DFT results

r2SCAN on r2SCAN+rVV10 geometries run on bare (101̄0) face of GaN, Si atom (in SiH3; bonded to 3 H, and to N of the surface) of reacted SiH4 (split into SiH3 (on N) and H (on Ga)), at a coverage of 1.01/nm² (remark: other products may be lower) finished: ground-state Bader charge of Si = 2.70 e, QTAIM charge of Si in the presence of the core hole, including the hole's charge = 1.95 e, Bader electrons gained by the adsorbate upon core-hole creation (overestimates the charge transfer) = 0.50
r2SCAN on r2SCAN+rVV10 geometries run on bare Si(111), with adatoms and rest atoms (2×2), surface Si atom (bonded to 3 Si, and to Cl of the adsorbate; 0.2 Å above the adsorbate-free surface's top heavy atom) beside reacted SiMe3Cl (split into C3H9Si (on Si) and Cl (on Si)), coverage 0.65 per nm² (remark: the real surface's full reconstruction is left out; other products may be lower) finished: ground-state Bader charge of Si = 0.70 e, QTAIM charge of Si in the presence of the core hole, including the hole's charge = -0.22 e
r²SCAN run on interstitial Si in amorphous Ir₄₅Ta₅₅, starting positions at the largest voids, after relaxation, mean over sites (remark: a learned potential made the glass) finished: Bader charge of Si at its equilibrium site = 0.13 e, V_B(Si), relaxed site = 12.4 Å3, μ(Si) at the equilibrium site = 0 μB, nearest-neighbor distance of Si in the relaxed structure = 2.37 Å
r2SCAN on r2SCAN+rVV10 geometries run on non-crystalline SiO₂ carrying 4.1 OH per nm² of surface, Si atom (in F2Si; bonded to 2 F, and to 2 O of the surface) of the adsorbed product of the step O-H* + O-SiF3* → (O)2SiF2* + HF (earlier: SiF4 binds at O-H and loses F as HF), at a coverage of 0.69/nm² (remark: one small patch, and a learned potential made the glass; the surface is metastable, as it has a lower form; the product may have lower forms) finished: ground-state Bader charge of Si = 3.25 e, QTAIM charge of Si in the presence of the core hole, including the hole's charge = 3.56 e, Bader electrons gained by the adsorbate upon core-hole creation (overestimates the charge transfer) = 0.43
r2SCAN on r2SCAN+rVV10 geometries run on Si0.5Ge0.5(100)-(2×1), with one Cl on each dimer atom, surface Si atom (bonded to Cl, Si and 2 Ge, and to N of the adsorbate; 1.9 Å below the adsorbate-free surface's top heavy atom) beside intact adsorbed aniline, coverage 0.82 per nm² (remark: one random arrangement of the alloy) finished: ground-state Bader charge of Si = 1.17 e, QTAIM charge of Si in the presence of the core hole, including the hole's charge = 0.18 e
r²SCAN run on niobium carbide (Fm3̄m, cubic), Si diffusion via vacancies, occupying the Nb lattice site, associated with a missing Nb atom finished: Bader charge on Si at the saddle point = 2.85 e, μ(Si) at the transition state = 0 μB, relaxation volume at the saddle point = -1.0 Å3, minimum Si-C distance at the transition state = 1.85 Å
r2SCAN on r2SCAN+rVV10 geometries run on bare α-Al2O3(0001), Si atom (in Cl2Si; bonded to 2 Cl, and to 3 O of the surface) of the adsorbed product of the step SiCl3* → SiCl2* + Cl* (earlier: Si2Cl6 dissociates at its bond to SiCl3; SiCl3 = trichlorosilyl), coverage 0.73 per nm² (remark: the product may have lower forms; less sure, as electrons probably drifted into a level that the hole pulls down) finished: QTAIM charge of Si in the presence of the core hole, including the hole's charge = 2.75 e, Bader electrons gained by the adsorbate upon core-hole creation (overestimates the charge transfer) = 0.53
r2SCAN on r2SCAN+rVV10 geometries run on clean NiSi(010) surface (indexed in Pnma with b as the shortest axis), surface Si atom (bonded to 4 Ni and Si, and to Cl and W of the adsorbate; 0.1 Å above the adsorbate-free surface's top heavy atom) beside intact adsorbed WCl5, at a coverage of 0.89/nm² (remark: the thin slab distorts; the surface is metastable, as it has a lower form; at best metastable, as a reacted form is lower) finished: ground-state Bader charge of Si = 0.60 e, QTAIM charge of Si in the presence of the core hole, including the hole's charge = -0.15 e
r²SCAN run on sinoite (disilicon dinitride oxide), C-for-N substitution paired with a C-for-N substitution (C_N–C_N), charge +2, atom: Si with 1 O at 1.58 Å, 1 N at 1.65 Å and 2 C at 1.75 to 1.94 Å, 1.8 Å from the defect finished: ground-state Bader charge of Si = 2.96 e, Bader charge difference Δq of Si (defective minus pristine crystal) = -0.17 e
r2SCAN on r2SCAN+rVV10 geometries run on Si-terminated bare CoSi₂(111) surface (outermost trilayer Si-Co-Si), surface Si atom (bonded to 3 Co and 2 Si, and to Cl of the adsorbate; level with the adsorbate-free surface's top heavy atom) beside reacted SnCl4 (split into Cl2Sn (on Co and Si) and 2 × Cl (on Co and Si)), at a coverage of 0.91/nm² (remark: other products may be lower) finished: ground-state Bader charge of Si = 0.85 e, QTAIM charge of Si in the presence of the core hole, including the hole's charge = -0.06 e
r²SCAN run on 4H-silicon carbide, Ga-for-Si substitution paired with a C vacancy (Ga_Si–V_C), 4H polytype, charge -1, on the C site with 4 Si at 1.89 Å and the Si site with 4 C at 1.89 to 1.90 Å, atom: Si with 3 C at 1.88 to 1.97 Å, 1.9 Å from the defect (remark: the vacancy's electrons may be shared out unevenly) finished: ground-state Bader charge of Si = 1.80 e, Bader charge difference Δq of Si (defective minus pristine crystal) = -0.96 e
r2SCAN on r2SCAN+rVV10 geometries run on non-crystalline HfO₂ carrying 6.7 OH per nm² of surface, Si atom (bonded to 2 H, and to 2 O and 2 Hf of the surface) of intact adsorbed SiH2, at a coverage of 0.84/nm² (remark: one small patch, and a learned potential made the glass; at best metastable, as a reacted form is lower; a bond of the surface opens) finished: ground-state Bader charge of Si = 1.97 e, QTAIM charge of Si in the presence of the core hole, including the hole's charge = 1.51 e, Bader electrons gained by the adsorbate upon core-hole creation (overestimates the charge transfer) = 0.78
r2SCAN on r2SCAN+rVV10 geometries run on rutile SnO₂(110) bearing terminal and bridging OH at 4.7 and 4.7 nm⁻² respectively, Si atom (in Cl5Si2; bonded to 3 Cl and Si) of the adsorbed product of the step O-H* + Si2Cl6 → O-Si(SiCl3)Cl2* + HCl (SiCl3 = trichlorosilyl), at a coverage of 0.78/nm² (remark: the product may have lower forms) finished: ground-state Bader charge of Si = 2.05 e, QTAIM charge of Si in the presence of the core hole, including the hole's charge = 1.36 e, Bader electrons gained by the adsorbate upon core-hole creation (overestimates the charge transfer) = 0.10
r2SCAN on r2SCAN+rVV10 geometries run on bare Mo(110) surface, Si atom (bonded to 2 H and 2 N, and to 4 Mo of the surface) of intact adsorbed SiH2(NHtBu)2, at a coverage of 0.65/nm² (remark: at best metastable, as a reacted form is lower) finished: ground-state Bader charge of Si = 2.03 e, QTAIM charge of Si in the presence of the core hole, including the hole's charge = 1.25 e, Bader electrons gained by the adsorbate upon core-hole creation (overestimates the charge transfer) = 0.94
r2SCAN on r2SCAN+rVV10 geometries run on clean C54-TiSi₂(001), Si atom (bonded to O and 3 C) of intact adsorbed SiMe3(OMe), at a coverage of 0.64/nm² (remark: the thin slab distorts; the surface is metastable, as it has a lower form; at best metastable, as a reacted form is lower; a bond of the surface opens; the hole is probably overscreened in this small cell) finished: QTAIM charge of Si in the presence of the core hole, including the hole's charge = 2.13 e, Bader electrons gained by the adsorbate upon core-hole creation (overestimates the charge transfer) = 0.35
r2SCAN on r2SCAN+rVV10 geometries run on pristine β-Si₃N₄(0001), surface Si atom (bonded to 3 N, and to Co of the adsorbate; 0.2 Å below the adsorbate-free surface's top heavy atom) beside intact adsorbed dicobalt hexacarbonyl tert-butylacetylene, at a coverage of 0.67/nm² (remark: the surface is metastable, as it has a lower form; partly dissociated, with a bond stretched by over 18%; at best metastable, as a reacted form is lower; a bond of the surface opens) finished: ground-state Bader charge of Si = 2.33 e, QTAIM charge of Si in the presence of the core hole, including the hole's charge = 2.02 e